First-principles data

## Li14Mg4Cd2ZnSi7Te28 in I-4
DFT-r2SCAN results
net spin moment: 0.00 μB per atom

## Pd7Te3 in #12
DFT-r2SCAN results
imaginary part of the interband dielectric function averaged over 800–2500 nm: 43.3
spectrally averaged (700–1350 nm) volume-normalised absorption of a small nanosphere in water: 5.0 μm² per μm³
spectrally averaged (400–700 nm) volume-normalised absorption of a small nanosphere in water: 19.2 μm² per μm³

## rhombohedral AlNdO3
DFT-HSE06 results
remark: 4f levels left out
calculated direct band gap: 5.76 eV

## Tc2MoSi in #123
DFT-PBEsol results
atomic volume: 13.7 Å3/atom

## ordered Cu2Cd0.5Zn0.5O4 in #82
DFT-HSE06 results
calculated E_gap: 1.83 eV

## TiCeN2 in #62, wavelength: 5000, thickness: 10
DFT-r2SCAN results
minimum plasma energy over polarizations: 1.86 eV
second-highest principal plasma energy divided by the highest: 0.93
reflectance (5000 nm): 76 %
Q_LSP (−ε′/ε″) at 5000 nm: 0.15
CIELAB L*: 64
CIE a*: 3

## AlSiSe in #166, gap: G0W0
r²SCAN+D4 with the gap of G0W0 from r²SCAN, with independent particles results
largest principal value of the long-wavelength refractive index n_∞: 2.69
single-oscillator energy E_0: 5.5 eV

## HfTaPS in Imm2, (105) surface
DFT-r2SCAN results
surface energy γ: 1.98 J/m2